Simulation summary

r2SCAN meta-GGA predicts that the (10-11) facet of TiNi6Ge6 [P6/mmm] (slab thickness = 3.8 Å) has a density of states within about 0.2 eV of the Fermi energy of 0.791 states/eV per atom, a DOS spin polarization near EF of -5.15 % and a maximum spin magnetic moment on a single atom of 0.107 μB. HSE06 hybrid DFT gives the (11-20) facet of cadmium monosulfide [R3m] (slab thickness = 4.1 Å) an average nearest-neighbor distance ⟨dNN⟩ of 2.460 Å, a slab thickness between the outermost nuclei of 2.450 Å and a minimum atomic pair distance r_min of 2.457 Å. HSE06 hybrid DFT predicts that the (010) facet of La2Fe2Al2C [C2/m] (slab thickness = 8.4 Å) (remark: doubtful: it includes the strain energy of another functional's geometry) has a γ_surf of 1.67 J/m^2. r²SCAN+D3(BJ)-ATM gives the (100) facet of TiCu2 [Cmcm] (slab thickness = 3.9 Å) a density of states within about 0.4 eV of the Fermi energy of 1.037 states/eV per atom. HISS gives the (11-20) facet of CdZn3Se2Te2 [P3m1] (slab thickness = 4.2 Å) (remark: doubtful: it includes the strain energy of another functional's geometry) a γ_surf of 0.18 J/m^2. DFT (PBEsol) gives Mg incorporated on the Mn sublattice in MnAu4Al2 [I4/mmm] (substitution level 1/4) an a-axis lattice constant of 6.036 Å, a unit-cell parameter c of 6.573 Å, a mean distance between the dopant and its 12 nearest neighbours of 2.859 Å and a ΔV/V (per-atom volumes) of 1.114 %. rev-vdW-DF2 gives Bi incorporated on the Si sublattice in wurtz-stannite MgCu2SiSe4 (substitution level 1/4) (remark: doubtful: it includes the strain energy of another functional's geometry) a substitution energy of 1.44 eV. DFT (PBEsol) predicts that a neutral Sb vacancy (site 2 of 2) in In5AsSb4 [Cm] (30-atom host supercell, chemical potentials taken from the elemental phases) has a formation enthalpy of 2.25 eV.